First-principles data

r2SCAN+rVV10 run on C₁₃H₁₁N₃O₂S in P1̄, #2 finished: enthalpy of formation = -0.06 eV per atom
r2SCAN+rVV10 run on CaAgScCl6 in P-31c finished: enthalpy of formation = -2.19 eV per atom
r2SCAN run on intermetallic Ta₄Nb₃W in Pmna, #53 finished: enthalpy of formation = -0.01 eV per atom
r2SCAN+rVV10 run on thallium cerium yttrium selenide (Tl₃CeY₃Se₈) in R3̄m, #166 finished: enthalpy of formation = -1.63 eV per atom
r2SCAN+rVV10 run on SiOCl₂ in P1̄, #2 finished: enthalpy of formation = -2.07 eV per atom
r2SCAN run on calcium neptunium plutonium nitride (Ca₃NpPu₂N₆) in C2/m, #12 finished: enthalpy of formation = -1.48 eV per atom
r2SCAN run on intermetallic Y₇Pd₂Zn in P4/mbm, #127 finished: enthalpy of formation = -0.46 eV per atom
r2SCAN run on Sr2Ga2Sn3 in Cmcm finished: enthalpy of formation = -0.44 eV per atom
r2SCAN+rVV10 run on FrNpSe2 in P63/mmc finished: enthalpy of formation = -1.76 eV per atom
r2SCAN+rVV10 run on barium gold antimonide (BaAuSb₂) in Cmcm, #63 finished: enthalpy of formation = -0.74 eV per atom
r2SCAN+rVV10 run on Cs2MgCdBr6 in R-3m finished: enthalpy of formation = -1.69 eV per atom
r2SCAN run on intermetallic Mg₃InSn₄ in P4/mmm, #123 finished: enthalpy of formation = -0.02 eV per atom